Calculated properties

r2SCAN+rVV10 run on RbYNiS3 (P2_1/m) finished: mean electron effective mass = 1.40 m_e